Calculations on the (112̄2) surface of Pd₃Pb₂Sb (P6₃/mmc, No. 194) with r²SCAN+rVV10 (remark: perhaps lowered by a distortion) yield an E_surf of 1.05 J/m².
With r2SCAN, we obtain for the (101̄0) surface of ScHf (P6̄m2, No. 187) an E_surf of 1.63 J/m².
Calculations on the (100) surface of BaYInO4 (Pca21) with r2SCAN yield an E_surf of 0.70 J/m².
Calculations on the (0001) surface of Li2SrMg2 (R-3m) with r2SCAN yield an E_surf of 0.51 J/m².